DFT results

Mn2Ga2Si (P-3m1)
functional: LDA
D(E) averaged from about 0.2 eV below to about 0.2 eV above E$_{F}$: 0.746 states/eV per atom
spin polarization near the Fermi level: 6.73 %
largest atomic spin magnetic moment: 1.419 μ_B
magnetocrystalline anisotropy energy E$_{MCA}$ (positive favors an easy axis): 0.100 meV per atom
magnetocrystalline anisotropy constant K (K > 0 for an easy axis): 1.202 MJ/m³
orbital moment m$_{orb}$ of the most strongly magnetic element: 0.029 μ_B

LaBiS (P4/nmm)
functional: r2SCAN
remark: doubtful: the k-mesh, or the interpolation on it, may be too coarse
D(E) averaged from about 0.2 eV below to about 0.2 eV above E$_{F}$: 0.066 states/eV per atom

Ga$_{3}$Pt$_{4}$ScSr$_{2}$ (P$\bar{4}$m2, tetragonal)
functional: LDA
D(E) averaged from about 0.2 eV below to about 0.2 eV above E$_{F}$: 0.473 states/eV per atom

Ni$_{2}$PtFe$_{3}$ (Cmmm, orthorhombic)
functional: PBEsol
D(E) averaged from about 0.2 eV below to about 0.2 eV above E$_{F}$: 0.625 states/eV per atom
spin polarization near the Fermi level: -39.42 %
largest atomic spin magnetic moment: 2.698 μ_B